Computed values

We ran r2SCAN+rVV10 on AgAl$_4$Co$_3$ (P4/mmm) and found that its volume is 12 Å³/atom.